Computed values

formula & case & functional & binding energy of the Cu 2p3/2 photoemission line (zero at the Fermi level, calibrated using one measured line) [eV] & copper 2p3/2 core-electron binding energy shift (ΔCEBE) from the same level in the substrate [eV] & initial-state contribution to the Cu 2p3/2 core-level shift relative to the substrate peak [eV] & final-state relaxation term in BE(Cu 2p3/2) − BE(substrate Cu 2p3/2) [eV] \\
\hline
bare (100)-oriented copper surface & surface Cu atom (bonded to 8 Cu, and to N of the adsorbate; 0.1 Å above the adsorbate-free surface's top heavy atom) beside intact adsorbed NH3, coverage 0.99 per nm² & r2SCAN ΔSCF on r2SCAN+rVV10 geometries & 932.42 & -0.39 & -0.46 & 0.07 \\